Calculated properties

Formula & Space group & Case & Functional & Remark & Binding energy of interstitial Br to the vacancy (positive if they attract, without zero-point energy) [eV] & Binding energy of interstitial Br to the vacancy (positive if they attract, with zero-point energy from r2SCAN) [eV] \\
\hline
CoSi & P213 & Br trapped at a vacancy of Si, Br next to 7 Co and 6 Si & r2SCAN+rVV10 on rescaled r2SCAN geometries & not checked against measurements; the small cell strains the interstitial, raising its energy & 8.44 & 8.45 \\